Crystal; Space group; System; Functional; Remark; Result
gas-phase electron-impact dissociative ionization AlH2(NiPr2) + e⁻ → H⁺ + AlH(NiPr2) + 2e⁻; -; -; B2GP-PLYP-D3(BJ)//ωB97X-D3(BJ); not checked against measurements; thermochemical threshold at 0 K 17.13 eV
bare Co(0001); -; reaction MoOCl4 → MoOCl3* + Cl*, 0.84 nm² cell; r2SCAN+rVV10; its electronic state is in doubt; "Mo–Cl separation at the saddle point for the bond that breaks 3.15 angstrom; TS imaginary frequency (lower bound) 99 cm-1"
baddeleyite-type HfO2; -; interstitial boron atom, charge -2, spin 1/2, about C1 symmetry, nucleus: O with 1 B at 1.48 Å and 3 Hf at 2.08 to 2.24 Å, 1.48 Å from the atom with the most spin; hybrid DFT (HSE06); this charge is never the stable one; "principal component of A(¹⁷O) with the smallest absolute value 1.99 MHz; ¹⁷O principal hyperfine coupling constant (middle by magnitude) 2.67 MHz; oxygen-17 hyperfine interaction tensor eigenvalue farthest from zero -38.4 MHz; core-polarization contribution to the ¹⁷O isotropic hyperfine coupling constant 10.7 MHz"
alpha-quartz SiO2; P3221, no. 154; platinum incorporated on the silicon sublattice, charge +1, spin 1/2, about C2 symmetry, nucleus: Si with 4 O at 1.59 to 1.68 Å, 3.15 Å from the atom with the most spin, mean of 2 alike; DD-PBE0 on HSE06 geometries; the ground state is unsure; local spin population from Voronoi analysis -0.002 electrons
isolated neutral Ge–Lu diatomic system; -; energies in the center-of-mass system, collision at zero impact parameter, lowest state found; scalar-relativistic LDA; not checked against measurements; "internuclear separation at closest approach for E = 1000 eV 0.659 angstrom; internuclear separation at closest approach for E = 3000 eV 0.483 angstrom"
a-In–Ga–Zn–O with cation ratio In:Ga:Zn = 5:1:6; -; "O atom (neighbours Ga at 1.86 Å (which has 3 O), Zn at 1.98 Å (4 O), Zn at 2.19 Å (4 O), In at 2.19 Å (5 O); 2.81 Å from the defect) at an O vacancy (charge +1; the missing O was bonded to 1 In, 1 Ga and 2 Zn; nearest metals Ga at 1.7 Å, Zn at 1.8 Å, Zn at 2.0 Å, In at 2.6 Å and Zn at 3.3 Å)"; LAK on r2SCAN geometries; "not checked against measurements; a learned potential made the glass; this form is never the stable one in HSE06"; "oxygen-17 isotropic hyperfine coupling (HFC) -27.4 MHz; principal value of A(¹⁷O) with the smallest magnitude -18.5 MHz; ¹⁷O hyperfine principal value (intermediate in magnitude) -18.6 MHz; oxygen-17 principal hyperfine parameter A of largest magnitude -45.1 MHz"
surface obtained by adding 13.5 F atoms per nm² to pristine Si(100) with tilted dimers in p(2×2) order; -; one impact of a neutral 25 eV Ar atom, incident along the normal, aimed at a point 0.1 Å from the highest Si atom, on a line that passes 1.30 Å from F 0.8 Å above the top and 1.50 Å from F 0.6 Å above the top, slab at 0 K, depths below the host's highest atom, negative above it; r2SCAN molecular dynamics; one trajectory, not a mean; "distance from the impinging particle to its closest neighbor after 60 fs of simulation time 2.74 angstrom; distance from the impinging particle to its closest neighbor after 81.4 fs of simulation time 2.72 angstrom; distance from the impinging particle to its closest neighbor after 102.4 fs of simulation time 3.11 angstrom; distance from the impinging particle to its closest neighbor after 123.1 fs of simulation time 3.65 angstrom"
4H-SiC; P63mc; Si on C's site next to interstitial H, 4H polytype, charge 0, spin 1/2, on the hexagonal site of C, about Cs symmetry, nucleus: Si with 3 C at 1.87 Å and 1 Si at 2.15 Å, 2.5 Å from the atom with the most spin, mean of 2 alike; PBEsol on HSE06 geometries; "this charge is never the stable one; the isotropic part lacks core polarization"; "²⁹Si isotropic hf coupling (Axx + Ayy + Azz)/3 -27.1 MHz; anisotropic ²⁹Si hyperfine constant b (A∥ = a + 2b) -2.59 MHz"
amorphous Si3N4; -; reaction Si-N + NH3 → Si-NH2 + H-N of one molecule with one Si-N bond, at one 1.74 Å bond picked as typical, with the attacked Si bonded to 4 N, and the leaving N to 3 Si at angles of 118° and 124° to the bond; r2SCAN+rVV10; "a learned potential made the glass; the attacked bond doesn't fully break"; theoretical product-state energy gap of the cell at the Gamma point 2.81 eV
bare Mo(110) surface; -; ordered monolayer of the phosphonic acid C11H23O3P (R-PO(OH)2 → RPO3H* + ½ H2, R = undec-10-enyl), molecules packed at 3.58 per nm², 1 to a cell; r2SCAN+rVV10 on rev-vdW-DF2 geometries; not checked against measurements; "energy of reaction per attached molecule starting from the unfunctionalised substrate and the gas (negative if downhill) -3.70 eV; bare-substrate work function 4.76 eV"
polar o-HfO2 with 6.25% of the cations replaced by Ce; -; (111)-oriented film at +1% epitaxial strain, biaxial, one Hf30Ce2O64 special quasirandom structure, uniform switching in which polar layers become spacers and vice versa; HSE06 on r2SCAN+rVV10 geometries; "not checked against measurements; may be too low, as this method's own top may lie elsewhere; another path to the same state is lower"; energy barrier to polarisation reversal, ΔEb 35.3 meV per formula unit
MoSi2; I4/mmm; Pt migration by the vacancy mechanism, on Si's site, paired with a vacancy of Si; PBEsol on r2SCAN geometries; "not checked against measurements; an upper bound; activation energies built on it missed their lab check"; "migration barrier within the (001) plane 0.87 eV; upper bound on the barrier to 3D long-range migration, Em 2.85 eV; energy of the highest solute–vacancy exchange transition state above the lowest-energy solute–vacancy pair 0.30 eV"
O-deficient t-Hf0.75Zr0.25O2 (P42/nmc) with 6.25% of O sites vacant and uncompensated; -; cell and ions relaxed to zero stress, single Hf24Zr8O60 SQS cell; DFT (PBEsol); "not checked against measurements; the tetragonal cell is distorted, and is tetragonal only on average"; "short lattice constant of the pseudocubic cell 5.054 angstrom; intermediate pseudo-cubic cell parameter 5.054 angstrom; longest pseudocubic lattice parameter 5.144 angstrom"
MoF6 adsorbed on the clean Cu2O(111) surface; -; intact molecule, surface coverage 0.81 nm^-2; r2SCAN+rVV10; "partly dissociated, with a bond stretched by over 18%; the gap nearly closes, so it's sensitive to the cell and method; distant slab atoms move, so it may depend on the cell's size; the surface is metastable, as it has a lower form"; "E_def(surface) 1.26 eV; molecular deformation energy on adsorption 5.59 eV; interaction energy of the deformed adsorbate and surface -9.13 eV; non-local van der Waals contribution to the adsorption energy -0.40 eV"
bare W(110); -; "reaction SiH(NMe2)3 → SiH(NMe2)2* + NMe2* (SiH(NMe2)3 = tris(dimethylamino)silane) at a full inhibitor layer of (dimethylamino)trimethylsilane (bound by SiMe3(NMe2) → SiC5H14N* + ½ H2; 2.0 per nm²), 1.48 nm² cell"; optB88-vdW//r2SCAN+rVV10; "not checked against measurements; an unconfirmed saddle; other bonds change too; the inhibitors move aside, over an unknown barrier"; "transition-state energy referenced to the reactants at infinite separation 0.97 eV; activation energy Ea referenced to the adsorbed state 1.84 eV; transition-state destabilization by the inhibitor (positive if raised), inhibited minus uninhibited surface at their respective best sites 2.59 eV"
zinc-blende GaAs; F-43m; Sb on Ga's site, charge +1, 1 unpaired electron, no free-carrier scattering, 1e20 defects/cm³; PBEsol (partly with r2SCAN force constants) + T-matrix and Boltzmann transport; "the same calculation in r2SCAN missed its lab check on dopants that give free carriers; the defect's scattering is probably a little low; leaves out scattering by the defect's spin or reorientation; from a small supercell, whose images affect the defect strongly"; "average phonon-defect scattering rate at 0.5 THz 0.19 ns⁻¹; average phonon-defect scattering rate at 1 THz 7.0 ns⁻¹; average phonon-defect scattering rate at 1.5 THz 140 ns⁻¹; average phonon-defect scattering rate at 2 THz 62 ns⁻¹; average phonon-defect scattering rate at 3 THz 40 ns⁻¹; average phonon-defect scattering rate at 4 THz 14 ns⁻¹"
second transition state in the aqueous cleavage of the Si-C bond of Si(OSiH3)3-CH3 (a cluster model of a low-k organosilicate) by NH2O⁻; -; "3 further explicit waters, etchant at 1 mol/L, associative path; at this point: Si-O forms"; B3LYP-D4/C-PCM; -; "internuclear distance of the scissile Si–C bond to the leaving group 1.903 angstrom; modulus of the imaginary frequency ωi 96 cm-1; internuclear distance of the nascent Si–O bond 2.397 angstrom; angle between the forming bond and the leaving-group bond 179 deg"
thermal ALD of PtSi on Si-terminated PtSi(011) (axes b < a < c) from Pt(acac)2, then Si2Cl6, then H2; -; doses: 10 Pa for 2 s then 100 Pa for 10 s then 100 Pa for 10 s, with 5 s purges, acac: acetylacetonate; a mean-field microkinetic model on r2SCAN+rVV10//rev-vdW-DF2 (worse than guessing on published processes); "this model missed its lab check; the model has no sink for the precursor's carbon, so any that stays limits growth; saturation is unsure, as dense layers rebuild the surface; no growth of PtSi, with solid SiO2 favoured; that may be false, as this functional puts deposition too far uphill"; "net growth per cycle (GPC) of Pt at 100 °C 0.00 atoms/nm²; net growth per cycle (GPC) of Si at 100 °C 0.00 atoms/nm²; net growth per cycle (GPC) of Pt at 200 °C 0.00 atoms/nm²; net growth per cycle (GPC) of Si at 200 °C 0.00 atoms/nm²"
a-InGaZnO4 cooled at a rate of 3 × 10¹² K/s; -; "O atom (bonded to 1 In, 2 Ga and 1 Zn; 2.69 Å from the defect) at an O vacancy holding one H (charge +1; as H on metal; the missing O was bonded to 1 In, 1 Ga and 1 Zn; nearest metals In at 1.7 Å, Ga at 2.1 Å, Zn at 2.2 Å, Zn at 2.8 Å and Ga at 3.0 Å)"; LAK on r2SCAN geometries; "such values missed their lab check; a learned potential made the glass"; ¹⁷O quadrupole coupling constant (C_Q) -4.32 MHz
wurtzite BeO; P63mc, no. 186; nitrogen incorporated on the oxygen sublattice; DFT (r2SCAN); -; "nearest-neighbour N–O distance, charge state +4 1.32 angstrom; nitrogen displacement from the lattice site in the +4 charge state 1.60 angstrom; nearest-neighbour N–O distance, charge state +3 1.30 angstrom; nitrogen displacement from the lattice site in the +3 charge state 1.21 angstrom; nearest-neighbour N–O distance, charge state +2 1.48 angstrom; nitrogen displacement from the lattice site in the +2 charge state 0.66 angstrom"
porous methylated silica glass (SiCOH) containing two CH3 groups per three Si (modeled by Si27C18O45H54); -; reaction Si-O + HCl → Si-Cl + H-O of one molecule with one Si-O bond, a single 1.64 Å bond, picked for its low TS energy, between the attacked Si (bound to 3 O, 1 C) and the leaving O (bound to 2 Si, bond angle 133°); r2SCAN+rVV10; "not checked against measurements; the glass is a bond-switching model"; initial-state energy (molecule next to the bond) referenced to the free gas and the bare glass -0.42 eV
TiN; Fm-3m, no. 225; iodine trapped by the titanium vacancy, I coordinated by 6 N and 4 Ti, vacancy formation energy included, I referenced to I2 gas and removed Ti to elemental Ti; RPBE on rescaled r2SCAN geometries; not checked against measurements; "heat of solution without zero-point correction 12.59 eV; E_sol incl. r2SCAN ZPE 12.62 eV"
gaseous hfac⁻; -; singlet, anion of: the neutral radical of the hexafluoroacetylacetonato ligand; ωB97X-D3(BJ); -; "bond distance d(C–O) 1.231 angstrom; shortest distance between two bonded carbon atoms 1.418 angstrom; greatest internuclear distance between two C atoms bonded to each other 1.565 angstrom; bond distance d(C–H) 1.087 angstrom; bond distance d(C–F) 1.356 angstrom"
TS of the silylation Rh(CH2CHCH2)(CO)2(g) + Si2H6(g) → Rh(SiH3)(CO)2(g) + SiH3CH2CHCH2(g); -; elementary reaction 1 of 2 in the spin-singlet route; ωB97X-D3(BJ); -; "Si–C distance (bond formed in the reaction) 3.32 angstrom; Si–C Mayer BO (bond made in the reaction) 0.00"
an interstitial N2 molecule in amorphous In-Ga-Zn oxide (In:Ga:Zn = 2:1:3); -; at a site beside a void where it rests at charge 0 as an N2 molecule, with N bonded to no metal, and N bonded to Zn at 2.20 Å, Fermi level at the conduction band minimum, against N2 gas; HISS; "a learned potential made the glass; not checked against measurements; without dispersion; one site in one model"; E_form, charge state 0 1.74 eV
polar orthorhombic (Pca21) ZrO2 with Ti on 12.5% of the cation sites; -; (111) film at 0% biaxial strain, one quasi-random Zr28Ti4O64 cell; r2SCAN+rVV10; not checked against measurements; "cell parameter a 5.267 angstrom; b 5.008 angstrom; c lattice parameter 5.054 angstrom"
the gas-phase ion-pair formation e⁻ + GaCl2(OPh) → GaCl2⁻ + OPh⁺ + e⁻; -; -; B2GP-PLYP-D3(BJ)//ωB97X-D3(BJ); not checked against measurements; thermochemical threshold at 0 K 8.53 eV
antipolar orthorhombic (Pbca) HfO2 with Ce on 12.5% of the cation sites, with the dopants filling adjacent cation planes in turn, normal to the polar phase's a axis; -; variable-cell relaxation to zero stress, Hf28Ce4O64 supercell; r2SCAN+rVV10; -; "average Bader charge of Ce 2.41 e; average Bader charge of Hf 2.73 e; average Bader charge of O -1.34 e"
aqueous Si(OH)3-NHSi(CH3)3 + F⁻ reaction (Si–N cleavage, SiCN cluster model); -; microsolvated by 3 extra waters, 1 mol/L etchant, associative route; PBE0-D3(BJ)/SMD//B3LYP-D4; "this method missed its lab check; in ωB97M-V/SMD it lies below a neighboring minimum, so is no barrier from that side"; relative Gibbs energy of TS1 (Si-F formation, 25 °C, separated reactants taken as zero) 47.3 kJ mol⁻¹
clean Ru(0001) surface; -; "reaction [C2H5O]* + Hf(OtBu)4 → OtBu* + [C2H5O]Hf(OtBu)3 (Hf(OtBu)4 = tetrakis(tert-butoxo)hafnium) at a full inhibitor layer of ethanol (bound by EtOH → C2H5O* + ½ H2; 5.7 per nm²), less one molecule per cell,, 1.57 nm² supercell, gas pressure 10 Pa"; transition-state theory on r2SCAN+rVV10; "not checked against measurements; an unconfirmed saddle; the separated products may be too high; with estimated vibrations"; "log10 of net reaction events per site per second at 150 °C, disregarding competing reactions -14.0; log10 of net reaction events per site per second at 250 °C, disregarding competing reactions -12.4; log10 of net reaction events per site per second at 350 °C, disregarding competing reactions -11.2"
near-interface N vacancy in SiO2/Si3N4; -; 6.2 Å into a-Si3N4 from interface 2, 3 Si neighbors, EF = E_VBM(a-Si3N4), N2 molecule reference; HISS; "one site in one model; not converged with the cell's size; not checked against measurements"; E_form(q = -4) 20.61 eV
gaseous CF2Br2⁺; -; doublet, cation of: dibromodifluoromethane; ωB97X-D3(BJ); -; "vibrational zero-point energy 0.330 eV; lowest harmonic vibrational wavenumber 187 cm-1; harmonic wavenumber of the highest-frequency mode 1345 cm-1"